Simulation summary

formula, space group, case, theory, remark, surface energy [J/m2]
Zr2TiN3, "I4/mmm, tetragonal", "(001) face, 13.5 Å film", DFT-PBE, -, 1.10
CoNi2, "C2/m, monoclinic", "(100) face, 18.0 Å film", MEAM (force field), -, 1.70
γ-lithium aluminium oxide, -, "(001) face, 7.8 Å film", PET-MAD-S 1.6 (machine-learned potential), -, 1.84
CuScSe2, I-42d, "(110) surface, 8.0 Å film", DFT (r2SCAN), doubtful: it includes the strain energy of another functional's geometry, 0.38
TiSiC2, P3m1, "(11-20) surface, 4.9 Å film", DFT (LDA), doubtful: it includes the strain energy of another functional's geometry, 2.47
NbTiO4, "Cmmm, orthorhombic", "(100) face, 9.9 Å film", DFT-PBEsol, -, 0.96
Cd2Hg3ZnTe6, Cm, "(010) surface, 6.7 Å film", WC, doubtful: it includes the strain energy of another functional's geometry, 0.26
hafnium titanate, "I-4m2, tetragonal", "(100) face, 5.9 Å film", PET-OMat-S (machine-learned potential), -, 0.76
HfZrC2, P4/mmm, "(110) surface, 4.7 Å film", PET-OMAD-S (machine-learned potential), -, 1.84
CsK, "P4/mmm, tetragonal", "(110) face, 12.2 Å film", MS2, -, 0.09
RhCo2, Immm, "(010) surface, 3.6 Å film", DFT-PBE, -, 2.20
Ga3PAsSb, "Imm2, orthorhombic", "(100) face, 4.1 Å film", DFT-PBE, -, 0.42
Fe3Pd, "Cmmm, orthorhombic", "(010) face, 4.2 Å film", DFT-PBE, -, 1.78
GeSb2Te4, R-3m, "(10-11) surface, 7.3 Å film", PET-OMAD-S (machine-learned potential), -, 0.28
zirconium titanate, "I-4m2, tetragonal", "(100) face, 5.8 Å film", MACE-MPA-0 (machine-learned potential), -, 0.62
alpha-magnesium dihydride, "P42/mnm, tetragonal", "(100) face, 20.1 Å film", DFT (LDA), doubtful: it includes the strain energy of another functional's geometry, 0.75
InGaAsSb, Pmm2, "(100) surface, 6.6 Å film", DFT-PBE, -, 0.44
W3Mo, R-3m, "(0001) surface, 4.6 Å film", DFT-PBEsol, doubtful: it includes the strain energy of another functional's geometry, 3.68
Al2MnCu, P4/mmm, "(110) surface, 4.0 Å film", DFT-PBEsol, doubtful: it includes the strain energy of another functional's geometry, 1.72
Ga2NAs, "P3m1, trigonal", "(11-20) face, 3.6 Å film", MACE-MPA-0 (machine-learned potential), -, 0.21
dititanium carbide, "R-3m, rhombohedral", "(11-20) face, 7.7 Å film", PW91, doubtful: it includes the strain energy of another functional's geometry, 2.86
cubic nickel diphosphide, -, "(001) face, 13.5 Å film", DFT (r2SCAN), doubtful: it includes the strain energy of another functional's geometry, 1.21
Ge2SbAuTe5, P3m1, "(11-20) surface, 8.5 Å film", DFT (LDA), doubtful: it includes the strain energy of another functional's geometry, 0.50
MgZnO2, Pmn21, "(100) surface, 9.9 Å film", PBE+D3(BJ), doubtful: it includes the strain energy of another functional's geometry, 1.56